Calculated properties

[PBEsol] TiPtNiZn intermetallic [No. 119]: lowest optical phonon frequency at Γ (imaginary shown as negative) = 142.3 cm⁻¹
[PBEsol+DMFT] Rb2CoF4 (rubidium cobalt fluoride) [No. 139]: highest long-lived on-site d-electron moment in the paramagnetic (PM) phase = 2.931 Bohr magnetons, largest equal-time local magnetic moment of any d shell = 2.942 Bohr magnetons
[r2SCAN] zircon-type BiVO4, Cd-for-Bi substitution, 1-in-6 replacement: substitution energy E_sub = 2.28 eV
[PBEsol] Rb2KAg3Sb2 [R-3m], neutral K-on-Ag antisite, 32-atom cell: calculated largest energy gap near the Fermi level = 0.352 eV, calculated HOMO-LUMO gap = 0.352 eV
[r2SCAN] Ba2PtCuSb2 [P-6m2], neutral C interstitial, 24-atom cell, from the pure elements: E_f = 3.25 eV
[rMS-RPBEl] In4Al3As4Sb3 [Cm], neutral Al-on-As antisite (site 2 of 4), 42-atom cell, from the pure elements (remark: doubtful: it includes the strain energy of another functional's geometry): E_f = 2.21 eV
[vdW-DF-cx] NiCuF6 (nickel copper fluoride) [No. 148], (11-20)-oriented surface, t_film = 7.3 Å (remark: doubtful: the gap is so narrow that the bands may be crossed or inverted): calculated electronic band gap = 0.06 eV
[r2SCAN] Hf2FePtSb2 (hafnium iron platinum antimonide) [No. 122]: V/N = 19.9 Å^3/atom